First-principles data

formula	space group	case	method	remark	on-site force constant of H (softest direction) [eV/Å²]	on-site force constant of H (intermediate direction) [eV/Å²]	on-site force constant of H (stiffest direction) [eV/Å²]
cubic BAs	F-43m	H on As's site, charge -1, 1 unpaired electron, H relaxed off the site	r2SCAN	-	2.5	2.8	22.6
zinc-blende BN	-	H-for-N substitution (HN), relaxed off-site H, interstitial–vacancy-like configuration, defect charge -2	HSE06	from a small supercell, whose images affect the defect strongly	3.5	6.5	31.9